YScO3 with the perovskite structure, space group Pnma, zero stress, pseudocubic axes with a ≤ b ≤ c
functional: PBEsol on r2SCAN+rVV10 geometries
remark: not checked against measurements
mean Born effective charge of Y along a: 3.97 e
mean Born effective charge of Y along b: 3.97 e
mean Born effective charge of Y along c: 3.46 e
mean Born effective charge of Sc along a: 4.09 e
mean Born effective charge of Sc along b: 4.09 e
mean Born effective charge of Sc along c: 3.89 e

TiO2 in the rutile structure with Ti partially replaced by Y and W (2 and 1, respectively, in 8 formula units), Imm2 symmetry, lowest in energy of the configurations tested, relaxed at zero stress, axes as in ideal rutile (a ≤ b)
functional: PBEsol on r2SCAN+rVV10 geometries
remark: not checked against measurements
mean Born effective charge of Y along a: 4.43 e
mean Born effective charge of Y along b: 4.43 e
mean Born effective charge of Y along c: 4.89 e
mean Born effective charge of O along a: -2.52 e
mean Born effective charge of O along b: -2.52 e
mean Born effective charge of O along c: -2.89 e